BiFeO₄ (I4₁md, no. 109), transition: Néel | r²SCAN+U fit to orders, Monte Carlo | Néel temperature from energy mapping 180 K